DFT results

Compound & Symmetry & Case & experiment & Theory & Remark & ΔE_f [eV/atom] \\
\hline
ordered Cd0.75Mg0.25O & No. 65 & - & - & MACE-MPA-0 (machine-learned potential) & - & -1.52 \\
TaBa3O6 & No. 12 & - & - & DFT-r2SCAN & - & -2.95 \\
Hf3Si2N & No. 164 & - & - & optPBE-vdW & - & -0.78 \\
Hf4CN3 & C2/c & - & - & DFT-PBEsol & - & -1.78 \\
LaSb2O4Cl & No. 123 & - & - & DFT-r2SCAN & - & -2.18 \\
Co2MnPd & P4/nmm & - & - & DFT-HSE06 & doubtful: it includes the strain energy of another functional's geometry & -0.04 \\
Lu3O8 & No. 189 & - & - & DFT-HSE06 & - & -1.35 \\
CdZn3S3Te & R3m & - & - & DFT (LDA) & - & -0.59 \\
Rb2Te5 & No. 12 & - & - & DFT (LDA) & doubtful: it includes the strain energy of another functional's geometry & -0.50 \\
Sc5BiSe4 & Immm & - & - & optB88-vdW & doubtful: it includes the strain energy of another functional's geometry & -1.48 \\
Co3Pt2Al3 & R-3m & - & - & MACE-MPA-0 (machine-learned potential) & - & -0.35 \\
AgMo6Se8 & No. 148 & - & - & LAK & doubtful: it includes the strain energy of another functional's geometry & -0.52 \\
Fe2Y4In3 & No. 10 & - & - & DFT-r2SCAN & - & -0.37 \\
FeMnNbSc & No. 215 & - & - & DFT-r2SCAN & doubtful: it includes the strain energy of another functional's geometry & 0.15 \\
Re3Si & No. 225 & - & Re3Si (phase not stated): formation enthalpy = -52.72 kJ/mol & DFT (LDA) & - & 0.12 \\
Ti2SnS4Te2 & Cm & - & - & rVV10 & - & -0.83 \\
CuAuK2Te2 & No. 12 & - & - & DFT (LDA) & - & -0.45 \\
ordered Mg0.5Zn0.5PbTe2 & No. 25 & - & - & PET-OMAD-S (machine-learned potential) & - & -0.30 \\
LaP & Pm-3m & - & LaP (NaCl type, Fm-3m): formation enthalpy = -72.2 kcal/mol & DFT-HSE06 & doubtful: it includes the strain energy of another functional's geometry & -1.35 \\
GaZn3Y3La & No. 166 & R-3m-type order, 50% pairs of dissimilar atoms & - & r²SCAN+rVV10+SOC & doubtful: it includes the strain energy of another functional's geometry & -0.45 \\
AgPt7 & No. 225 & - & - & r²SCAN+rVV10 & - & -0.02 \\
AgAuCu3In & P-3m1 & P-3m1 order with 100% unlike pairs & - & r²SCAN+D3(BJ)-ATM+SOC & - & 0.00 \\
BiSn4Ga2As & No. 39 & - & - & DFT-PBEsol & - & 0.04 \\
InAu6O8 & No. 225 & - & - & DFT-r2SCAN & doubtful: two programs disagree under PBEsol & -0.32 \\
CrW2S4Se2 & No. 156 & - & - & rev-vdW-DF2 & - & -0.80 \\
GaSCl & No. 11 & - & - & RPA@r²SCAN & - & -1.09 \\
ordered Mg5N2Se0.5S1.5 & No. 1 & - & - & SCAN & doubtful: it includes the strain energy of another functional's geometry & -1.14 \\
InAg2AsS4 & No. 82 & - & - & SevenNet-0+D3(BJ) (machine-learned potential) & - & -0.25 \\
Ti6Pb2O & P-3m1 & - & - & DFT-PBEsol & - & -0.76 \\
SnIn2Nb5 & No. 139 & - & - & DFT-r2SCAN & - & -0.09 \\
InAl2Ni5 & No. 65 & - & - & DFT-r2SCAN & - & -0.36 \\
InCr6P & No. 200 & - & - & r²SCAN+rVV10 & - & 0.21 \\